| compound | symmetry | system | functional | remark | calculated widest gap near the Fermi level [eV] |
|---|---|---|---|---|---|
| MoSCl3 | P-1 | substitutional As on the S site, 1-in-8 replacement | HSE06+D3(BJ) | doubtful | 1.502 |